Simulation summary

As measured, UN (Fm-3m) has an ordered moment of 0.75 μB (NaCl type, for U, extrapolated to 0 K, neutron diffraction). optB88-vdW gives rock-salt UN a spin moment of U of 1.12 μB.

r²SCAN+rVV10 gives α-USi2 a spin moment of U of 2.11 μB.

Experimentally, UAs2 (P4/nmm) has an ordered moment of 1.6 μB (for U, 4.2 K). DFT-r2SCAN gives the uranium arsenide UAs2 (space group P4/nmm) a spin moment of U of 1.89 μB.

rVV10 predicts that the uranium boride UB4 (space group P4/mbm) has a spin moment of U of 1.12 μB.